formula & space group & functional & reductive stability limit versus lithium metal [V] & gravimetric capacity from lithium released in the initial oxidation step [mAh/g] & Q$_{red}$ (first step, Li uptake) [mAh/g] \\
\hline
tetragonal Li$_{2}$BaCl$_{4}$ & I422 & DFT (r2SCAN) & 0.00 & 183 & 0 \\
hexagonal LiF & P6$_{3}$/mmc & DFT (r2SCAN) & 0.00 & 1033 & 0 \\